crystal	space group	system	functional	remark	result
Si	-	diffusion of the Al_Si-V_Si complex, path: the lowest for long-range travel, charge 0	DD-r2SCAN	-	migration barrier 1.59 eV
a free-standing (001) film of 7 cation layers cut from α-PbO2-type (Pbcn) SnO2	-	indexed on a 4.7 × 5.7 × 5.2 Å cell, bare	r2SCAN on r2SCAN+rVV10 geometries	not checked against measurements	surface energy (mean of both faces) 1.7 J/m²; energy relative to the bulk rutile (P42/mnm) phase 464.7 meV per cation; energy of the crystal that it was cut from relative to the bulk rutile (P42/mnm) phase 50.4 meV per cation; magnitude of the difference between its faces' vacuum levels 0.00 eV
amorphous form of InGaZnO4	-	H atom (neighbours Zn at 1.66 Å (which has 3 O), In at 2.03 Å (5 O); nearest O at 2.49 and 2.69 Å) at an O vacancy holding one H (charge -1; as H on metal; the missing O was bonded to 2 In and 2 Zn; nearest metals Zn at 1.6 Å, Zn at 2.2 Å, In at 2.3 Å, In at 2.6 Å and Zn at 3.1 Å)	DFT-r2SCAN	such values missed their lab check, which had only other elements; a learned potential made the glass; it may ionize in a larger cell; metals trap two of the electrons, and in HSE06 such forms are almost never as stable as charge +1; includes a lasting rearrangement of the glass	quadrupole coupling C_Q of ²H 0.046 MHz; field-gradient asymmetry η 0.67
amorphous In-Ga-Zn-O (In:Ga:Zn = 1:1:2)	-	O atom (bonded to 2 In and 2 Zn; 3.54 Å from the defect) at interstitial H (charge -1; as H on metal; nearest metals Zn at 1.7 Å, Zn at 1.7 Å, Zn at 2.7 Å, In at 2.9 Å and Zn at 3.0 Å)	LAK on r2SCAN geometries	such values missed their lab check; a learned potential made the glass; usually not the lowest form at this charge	quadrupole coupling C_Q of ¹⁷O 4.08 MHz
single added Ru atom in borophosphosilicate glass of composition B:P:Si = 3:2:14	-	charge -1, Fermi level at mid-gap, mean over cells' lowest sites	DD-PBE0 on r2SCAN geometries	not checked against measurements; the glass is a bond-switching model	solution energy (against a free Ru atom) 0.99 eV
hydroxylated monoclinic HfO2(-111), with 2.3 terminal OH and 2.3 bridging OH per nm²	-	band of the torsion of OH bonded to Hf (mixed with the motion of the slab's own bonds; one mode per cell) at the reacting site before the step O-H* + MoO2Cl2 → O-MoO2Cl* + HCl, 1.3 nm² cell	r2SCAN+rVV10	such values missed their lab check in r2SCAN+rVV10; less sure, as it couples to atoms that were held	harmonic wavenumber 552 cm-1
the gas-phase reaction GaCl3(NH3) → GaCl3 + NH3	-	-	a collision-limit estimate on ωB97M(2)//PBE0-D3(BJ)	not checked against measurements	log10 of an upper bound on the high-pressure rate constant in s⁻¹ (200 °C) 3.0; log10 of an upper bound on the high-pressure rate constant in s⁻¹ (300 °C) 5.5; log10 of an upper bound on the high-pressure rate constant in s⁻¹ (400 °C) 7.2
Li2PdIn	#216	averaged over orientations, single crystal with fully diffuse surfaces	PBEsol + a Boltzmann size-effect model	not checked against measurements; its bulk resistivity comes from a calculation that missed its lab check	thin-film resistivity at 295 K (5 nm thick) 16.3 μΩ cm; thin-film resistivity at 295 K (10 nm thick) 12.3 μΩ cm; thin-film resistivity at 295 K (20 nm thick) 10.1 μΩ cm; thin-film resistivity at 295 K (50 nm thick) 8.81 μΩ cm
alpha-Al2O3	R-3c	C on O's site next to interstitial H, charge 0, spin 1/2, about C1 symmetry, nucleus: Al with 5 O at 1.83 to 2.04 Å and 1 C at 2.08 Å, 2.08 Å from the atom with the most spin	r2SCAN on HSE06 geometries	the isotropic part lacks core polarization	isotropic ²⁷Al hyperfine coupling a 70.2 MHz; axial ²⁷Al hyperfine coupling b (A∥ = a + 2b) 10.1 MHz
amorphous In-Ga-Zn-O (In:Ga:Zn = 2:1:1)	-	O atom (bonded to 2 In and 1 Zn; 2.65 Å from the defect) at an O vacancy holding one H (charge -1; as H on metal; the missing O was bonded to 2 In and 1 Ga; nearest metals In at 1.9 Å, Ga at 2.1 Å, In at 2.3 Å, Zn at 2.7 Å and Zn at 3.2 Å)	HSE06 on r2SCAN geometries	such values missed their lab check; a learned potential made the glass; it may ionize in a larger cell; metals trap two of the electrons, and in HSE06 such forms are almost never as stable as charge +1	quadrupole coupling C_Q of ¹⁷O 4.89 MHz
alpha-quartz SiO2	#154	F replacing O next to Al replacing Si, charge -1, spin 1/2, about C1 symmetry, nucleus: O with 2 Si at 1.60 to 1.63 Å, 1.63 Å from the atom with the most spin	DFT-HSE06	this charge is never the stable one	net p spin on the atom (in its PAW sphere) 0.021 electrons
Al3Sc	#221	Ni substituting for Al at the (111) antiphase boundary, with a shift of 1/2[1-10]	PBEsol on rescaled r2SCAN geometries (VASP)	not checked against measurements	segregation energy (on the site nearest the fault plane, negative if bound) 0.277 eV; segregation energy (on the lowest site near the fault, negative if bound) 0.127 eV
oxygen vacancy near the a-HfO2/a-InGaZn4O7 interface	-	2.0 Å into the amorphous InGaZn4O7 from interface 2, total charge +2, reaction: H in the O vacancy + H on a nearby anion → the vacancy + H2	r2SCAN + transition-state theory with a kT/h prefactor	one path at one site in one model; the H2 is bound to the site; not checked against measurements	log10 of the zero-point-corrected forward rate per second (at 125 °C) -6.7; log10 of the zero-point-corrected forward rate per second (at 400 °C) 1.6; log10 of the zero-point-corrected reverse rate per second (at 125 °C) 4.4; log10 of the zero-point-corrected reverse rate per second (at 400 °C) 8.1
gas-phase dissociation Sb(OEt) → Sb + OEt	-	-	CCSD(T)//ωB97X-D3(BJ)	not checked against measurements; a structure keeps a stray imaginary mode	bond dissociation energy at 0 K 2.45 eV
RuAl	Pm-3m	Ga on Al's site	DFT-r2SCAN	-	relaxation volume (216-site supercell) 0.4 Å³; distance from the defect atom to the nearest Ru atom 2.58 Å; Bader charge of the Ga defect atom 0.45 e
gas-phase dissociative electron attachment e⁻ + TeHMe → TeMe⁻ + H	-	-	CCSD(T)//ωB97X-D3(BJ)	not checked against measurements	thermochemical threshold energy at 0 K 1.02 eV
decomposition of surface-bound N2 to 2 surface-bound nitrogen atoms on the W(110) facet	-	-	harmonic transition-state theory on RPBE//rev-vdW-DF2	-	log10 of the forward rate constant in s⁻¹ (200 °C) 9.8; log10 of the forward rate constant in s⁻¹ (300 °C) 10.4; log10 of the forward rate constant in s⁻¹ (400 °C) 10.9; log10 of the backward rate constant in s⁻¹ (300 °C, per site at unit coverages) -8.3; log10 of the reaction probability per collision from the gas (300 °C) 0.0
TiSi2	#70	C54 structure, axes b < a < c, in uniaxial strain normal to (100), lateral lattice held	RPBE	-	true tensile stress (at 1.2% tensile strain) 3.39 GPa; true tensile stress (at 3% tensile strain) 7.84 GPa; true tensile stress (at 6% tensile strain) 13.6 GPa; true tensile stress (at 9% tensile strain) 17.6 GPa; true tensile stress (at 12% tensile strain) 19.6 GPa; true tensile stress (at 12.8% tensile strain) 19.5 GPa
TiO2 in the anatase structure	-	(001) film strained 50% of the way to the lattice of SrVO3, space group I41/amd	r2SCAN+rVV10	not checked against measurements	share of O in the valence band edge 0.97; share of Ti in the conduction band edge 0.98
disordered RuO2 layer on Ru(0001), with 3.8 OH per nm² (a model of ruthenium's native oxide)	-	MoF6 adsorbed, 1.57 nm² cell	transition-state theory on r2SCAN+rVV10	not checked against measurements; a structure isn't fully relaxed; one patch of a glass that a learned potential made; the reference surface relaxed to a lower form	Arrhenius activation energy of molecular desorption (250 °C) 1.50 eV; log10 of the prefactor of molecular desorption in s⁻¹ (250 °C) 17.3; log10 of the rate constant of molecular desorption in s⁻¹ (150 °C) -0.6; log10 of the rate constant of molecular desorption in s⁻¹ (250 °C) 2.8; log10 of the rate constant of molecular desorption in s⁻¹ (350 °C) 5.1; log10 of the rate constant of molecular desorption in s⁻¹ (450 °C) 6.8
clean Cu(111)	-	O atom (in NO; bonded to N) of reacted FNO (split into F (on Cu) and NO (on Cu)), coverage 1.14 per nm²	PBEsol ΔSCF on r2SCAN+rVV10 geometries	its lab check passed, but had no case like this; other products may be lower	core-level O 1s binding energy (from the Fermi level, calibrated to one measured line) 530.76 eV
gaseous MoCpBr2⁻	-	triplet, anion of: dibromo(cyclopentadienyl)molybdenum	r2SCAN-D4//ωB97X-D3(BJ)	-	electronic energy of the quintet relative to the triplet 0.24 eV
free-standing 2H-MoS2 monolayer with Mg at the Mo site	-	-	DFT-HSE06	not checked against measurements	formation energy when neutral (from hcp Mg and bcc Mo) 4.17 eV
amorphous In-Ga-Zn-O (In:Ga:Zn = 4:2:3)	-	O atom (bonded to 4 In; 3.80 Å from the defect) at an O vacancy holding one H (charge -1; as H on metal; the missing O was bonded to 3 In and 1 Zn; nearest metals In at 1.9 Å, In at 2.2 Å, In at 2.2 Å, In at 2.4 Å and Zn at 2.9 Å)	DFT-r2SCAN	not checked against measurements; a learned potential made the glass; it may ionize in a larger cell; metals trap two of the electrons, and in HSE06 such forms are almost never as stable as charge +1; without the cell's charged background, about 0.2 eV higher per unit of positive charge; with the core hole its sign may differ	initial-state O 1s binding-energy shift (relative to its element's mean in the defect-free film) 0.19 eV; initial-state O 1s binding-energy shift (relative to the same atom without the defect) -0.41 eV
AlAs	-	interstitial Fe atom, neutral, 2 unpaired electrons, 1e20 defects/cm³	HSE06 (partly with r2SCAN force constants) + T-matrix and Boltzmann transport	the same calculation in r2SCAN missed its lab check; leaves out scattering by the defect's spin or reorientation	mean phonon-defect scattering rate from the force-constant change alone (0.5 THz) 0.0023 ns⁻¹; mean phonon-defect scattering rate from the force-constant change alone (1 THz) 0.038 ns⁻¹; mean phonon-defect scattering rate from the force-constant change alone (1.5 THz) 0.24 ns⁻¹; mean phonon-defect scattering rate from the force-constant change alone (2 THz) 1.4 ns⁻¹; mean phonon-defect scattering rate from the force-constant change alone (3 THz) 24 ns⁻¹; mean phonon-defect scattering rate from the force-constant change alone (4 THz) 25 ns⁻¹
gas-phase dissociative ionization e⁻ + SiH3(NHMe) → SiH3 + NHMe⁺ (rearranged) + 2 e⁻	-	-	r2SCAN-D4//ωB97X-D3(BJ)	not checked against measurements	thermochemical threshold energy at 0 K 9.92 eV
a-InGaO (In:Ga = 3:1)	-	O atom (of a hydroxyl; neighbours In at 2.14 Å (which has 6 O), In at 2.25 Å (6 O), In at 2.27 Å (6 O); H at 0.995 Å; 0.99 Å from the defect) at an O vacancy holding two H (charge +2; as one H on metal and a hydroxyl; the missing O was bonded to 1 In and 2 Ga; nearest metals In at 1.8 Å, Ga at 1.8 Å, Ga at 2.7 Å, Ga at 2.9 Å and Ga at 3.5 Å)	r2SCAN ΔSCF	a learned potential made the glass; without the cell's charged background, about 0.2 eV higher per unit of positive charge	core-level O 1s binding-energy shift (relative to its element's mean in the defect-free film) 1.34 eV
CHC(CH)NCH adsorbed on Si-terminated CoSi2(111)	-	-	rev-vdW-DF2	-	shortest bond from adsorbate C to surface Si 1.84 Å; shortest bond from adsorbate C to surface Co 2.06 Å; longest C-H bond length within the adsorbate 1.10 Å; longest C-N bond length within the adsorbate 1.35 Å; longest C-C bond length within the adsorbate 1.49 Å
RhZn	Pm-3m	r2SCAN structure	LAK + Boltzmann transport with a constant relaxation time	the same calculation in r2SCAN missed its lab check on Hall coefficients for a constant mean free path	ordinary weak-field Hall coefficient at 295 K (negative if electron-like) 1.40 ×10⁻¹⁰ m³/C
gas-phase reaction SrH2 → SrH + H	-	-	r2SCAN-D4//PBE0-D3(BJ)	not checked against measurements	bond dissociation enthalpy at 298 K 231.9 kJ/mol
atomic C adlayer on the Si-terminated ZrSi2(021) surface (c < a < b)	-	0.92 nm² cell	r2SCAN+rVV10//rev-vdW-DF2	not checked against measurements	mean formation energy per adsorbate (1.1 per nm², against CH4(g) and H2(g)) 1.46 eV; mean formation energy per adsorbate (4.4 per nm², against CH4(g) and H2(g)) 1.85 eV
Pb-doped Al Σ5 (210)[001] symmetric tilt grain boundary (fcc)	-	substituting for Al 1.3 Å from the boundary plane, one solute atom per 0.89 nm²	DFT-r2SCAN	this method missed its lab check	segregation energy from a substitutional site in bulk Al (negative if bound) -0.70 eV